hybrid DFT (HSE06) predicts that the PdNiAu6(100) surface in I4/mmm (10.1 Å film) has an electron work function of 5.10 eV.